DFT results

Task: estimate the r²SCAN result for RuRh4Ni5 (P3m1).
Answer: net moment 0.55 μB/atom